Simulation summary

## C vacancy near the interface of SiO2 on the (0001) and (000-1) faces of 4H-SiC, at a depth of 3.8 Å in 4H-SiC, measured from interface 1 between its Si face (0001) and SiO2
DFT (r2SCAN) results
remark: one site in one model; shallow levels aren't counted
stable charge state at the VBM of 4H-SiC: 2 e
equilibrium charge state at EF = EC in 4H-SiC: -2 e